Crystal & Case & Functional & Remark & Cu 2p3/2 core-level binding energy relative to E_F (calibrated against one experimental peak) [eV] & Cu 2p3/2 core-level shift with respect to the substrate line [eV] \\
\hline
uncovered (111) face of copper & surface Cu atom (bonded to 9 Cu, and to Cl and Ge of the adsorbate; 0.1 Å above the adsorbate-free surface's top heavy atom; one of 2 alike) beside intact adsorbed GeCl2, coverage 1.14 per nm² & PBEsol ΔSCF on r²SCAN+rVV10 geometries & its lab check passed, but had no case like this; at best metastable, as a reacted form is lower & 932.73 & -0.08 \\